We ran DFT (r2SCAN) on the 99Ru Mössbauer spectrum of Sc2RuAuC (P4/mmm) and found that its Ru Mössbauer isomer shift with respect to ruthenium metal is -0.10 mm/s, its Ru Mössbauer quadrupole coupling constant e²qQ is -1.94 mm/s, its EFG Vzz (Ru) is -25.1 ×10²¹ V/m² and its asymmetry parameter of the electric field gradient at Ru is 0.00.
When the Mössbauer signal from 99Ru nuclei in La₂Ru₂Ga₃ (P-1, triclinic) is calculated with DFT (r2SCAN), the Ru Mössbauer isomer shift with respect to ruthenium metal is -0.27 mm/s, the Ru Mössbauer quadrupole coupling constant e²qQ is 1.07 mm/s, the EFG Vzz (Ru) is 13.8 ×10²¹ V/m² and the asymmetry parameter of the electric field gradient at Ru is 0.59.
When the 99Ru Mössbauer spectrum of CaRu2GeN (Cmcm) is calculated with DFT (r2SCAN), the Ru Mössbauer isomer shift with respect to ruthenium metal is -0.29 mm/s, the Ru Mössbauer quadrupole coupling constant e²qQ is 0.67 mm/s, the EFG Vzz (Ru) is 8.67 ×10²¹ V/m² and the asymmetry parameter of the electric field gradient at Ru is 0.91.
We ran DFT (r2SCAN) on the Mössbauer signal from 99Ru nuclei in ScRu₂In (P4/mmm, tetragonal) and found that its Ru Mössbauer isomer shift with respect to ruthenium metal is -0.48 mm/s, its Ru Mössbauer quadrupole coupling constant e²qQ is -0.21 mm/s, its EFG Vzz (Ru) is -2.68 ×10²¹ V/m² and its asymmetry parameter of the electric field gradient at Ru is 0.27.
We ran DFT (r2SCAN) on the Mössbauer signal from 99Ru nuclei in SrPuRuO₆ (P-31c, trigonal) and found that its Ru Mössbauer isomer shift with respect to ruthenium metal is 0.00 mm/s, its Ru Mössbauer quadrupole coupling constant e²qQ is 0.06 mm/s, its EFG Vzz (Ru) is 0.81 ×10²¹ V/m² and its asymmetry parameter of the electric field gradient at Ru is 0.87.
We ran DFT (r2SCAN) on the Mössbauer signal from 99Ru nuclei in AgCuRuF₆ (P4₂nm, tetragonal) and found that its Ru Mössbauer isomer shift with respect to ruthenium metal is -0.62 mm/s, its Ru Mössbauer quadrupole coupling constant e²qQ is 1.00 mm/s, its EFG Vzz (Ru) is 12.9 ×10²¹ V/m² and its asymmetry parameter of the electric field gradient at Ru is 0.99.
We ran DFT (r2SCAN) on the Mössbauer signal from 99Ru nuclei in CrMn₅Ru₂ (C2, monoclinic) and found that its Ru Mössbauer isomer shift with respect to ruthenium metal is -0.15 mm/s, its Ru Mössbauer quadrupole coupling constant e²qQ is -0.19 mm/s, its EFG Vzz (Ru) is -2.49 ×10²¹ V/m² and its asymmetry parameter of the electric field gradient at Ru is 0.91.
We ran DFT (r2SCAN) on the Mössbauer signal from 99Ru nuclei in CoNi₄Ru (C2/m, monoclinic) and found that its Ru Mössbauer isomer shift with respect to ruthenium metal is -0.06 mm/s, its Ru Mössbauer quadrupole coupling constant e²qQ is -0.04 mm/s, its EFG Vzz (Ru) is -0.50 ×10²¹ V/m² and its asymmetry parameter of the electric field gradient at Ru is 0.94.
When the 99Ru Mössbauer spectrum of BaRu4Si4 (P42/n) is calculated with DFT (r2SCAN), the Ru Mössbauer isomer shift with respect to ruthenium metal is -0.45 mm/s, the Ru Mössbauer quadrupole coupling constant e²qQ is 0.18 mm/s, the EFG Vzz (Ru) is 2.37 ×10²¹ V/m² and the asymmetry parameter of the electric field gradient at Ru is 0.88.
We ran DFT (r2SCAN) on the 99Ru Mössbauer spectrum of ZrTi3Ru2 (P4/mmm) and found that its Ru Mössbauer isomer shift with respect to ruthenium metal is 0.04 mm/s and its Ru Mössbauer quadrupole coupling constant e²qQ is -0.02 mm/s.
We ran DFT (r2SCAN) on the Mössbauer signal from 99Ru nuclei in BiMnRuO₆ (P4₂nm, tetragonal) and found that its Ru Mössbauer isomer shift with respect to ruthenium metal is -0.09 mm/s, its Ru Mössbauer quadrupole coupling constant e²qQ is 0.89 mm/s, its EFG Vzz (Ru) is 11.4 ×10²¹ V/m² and its asymmetry parameter of the electric field gradient at Ru is 0.43.
When the Mössbauer signal from 99Ru nuclei in Y₂Ni₃Ru (R-3m, rhombohedral) is calculated with DFT (r2SCAN), the Ru Mössbauer isomer shift with respect to ruthenium metal is 0.10 mm/s, the Ru Mössbauer quadrupole coupling constant e²qQ is -0.55 mm/s, the EFG Vzz (Ru) is -7.13 ×10²¹ V/m² and the asymmetry parameter of the electric field gradient at Ru is 0.00.
We ran DFT (r2SCAN) on the Mössbauer signal from 99Ru nuclei in Sc₃RuPd₂ (P4/mmm, tetragonal) and found that its Ru Mössbauer isomer shift with respect to ruthenium metal is -0.08 mm/s, its Ru Mössbauer quadrupole coupling constant e²qQ is 0.45 mm/s, its EFG Vzz (Ru) is 5.75 ×10²¹ V/m² and its asymmetry parameter of the electric field gradient at Ru is 0.00.
We ran DFT (r2SCAN) on the Mössbauer signal from 99Ru nuclei in CaNiRuGe₂ (I-4m2, tetragonal) and found that its Ru Mössbauer isomer shift with respect to ruthenium metal is -0.41 mm/s, its Ru Mössbauer quadrupole coupling constant e²qQ is -0.19 mm/s, its EFG Vzz (Ru) is -2.49 ×10²¹ V/m² and its asymmetry parameter of the electric field gradient at Ru is 0.00.
We ran DFT (r2SCAN) on the Mössbauer signal from 99Ru nuclei in LaRu₂SiP (I4mm, tetragonal) and found that its Ru Mössbauer isomer shift with respect to ruthenium metal is -0.37 mm/s, its Ru Mössbauer quadrupole coupling constant e²qQ is 0.21 mm/s, its EFG Vzz (Ru) is 2.65 ×10²¹ V/m² and its asymmetry parameter of the electric field gradient at Ru is 0.28.
When the 99Ru Mössbauer spectrum of Ba3CdRu2O9 (P63/mmc) is calculated with DFT (r2SCAN), the Ru Mössbauer isomer shift with respect to ruthenium metal is 0.06 mm/s, the Ru Mössbauer quadrupole coupling constant e²qQ is -0.01 mm/s, the EFG Vzz (Ru) is -0.081 ×10²¹ V/m² and the asymmetry parameter of the electric field gradient at Ru is 0.00.